Q: What does PBEsol give for the point defect V$_{W}^{0}$ in a sheet of WS$_2$ (36-atom host supercell)?
A: The VBM depth below vacuum is 5.57 eV.

Task: estimate the PBEsol result for the Si$_2$GeSn (11$\bar{2}$0) surface in #160 (8.1 Å film with H-terminated surfaces).
Answer: centre-to-centre vertical distance between the film's highest and lowest atoms other than hydrogen 6.414 Å and shortest distance between non-H atoms 2.362 Å

Task: estimate the MACE-MPA-0 (machine-learned potential) result for InAlSe$_3$ in #155.
Answer: cell volume per atom 23.6 Å³/atom

Task: estimate the PBEsol result for a slab cut parallel to the (110) plane of AlAs (ca. 14 Å thick).
Answer: VBM depth below vacuum 5.36 eV

Task: estimate the MACE-MPA-0 (machine-learned potential) result for the point defect V$_{Li}^{0}$ in Li$_2$FeCl$_4$ in #65 (28-atom simulation cell, with respect to the elemental phases).
Answer: ΔE$_f$ 2.38 eV

Q: What does PBE give for the B2 CoFe (110) surface (9.9 Å thick layer) (remark: doubtful: it includes the strain energy of another functional's geometry)?
A: The surface energy is 2.26 J m⁻².

Q: What does r2SCAN give for La$_2$ScTiO$_6$ in #87?
A: The formation energy is -3.63 eV/atom.

Task: estimate the PBE result for the CaF2-type NiSi$_2$ (111) surface (9.3 Å thick layer) (remark: doubtful: it includes the strain energy of another functional's geometry).
Answer: surface energy 0.99 J m⁻²